Computed values

PBEsol predicts that He$_{i}^{×}$ in trigonal KAgRuF$_{6}$ [P312, no. 149] (27-atom host supercell) has a M$_{tot}$ per cell of 6 μ_B and a largest on-site spin moment of 1.234 μ_B.
r²SCAN predicts that Ge$_{Sn}^{×}$ in orthorhombic HfSn$_{2}$GeO$_{8}$ [Immm, no. 71] (24-atom host supercell) has a median of the energy distribution of optical transitions of 9.358 eV.
r2SCANh gives rhombohedral In$_{2}$Ga$_{2}$S$_{3}$Se [R3m, no. 160] a calculated largest E$_{g}$ near the Fermi energy of 1.770 eV and a calculated energy gap between occupied and unoccupied states of 1.770 eV.
r²SCAN predicts that the tetragonal RuCuAl$_{4}$ (101) surface [P4/mmm, no. 123] (6.7 Å slab) has a work function of 4.35 eV.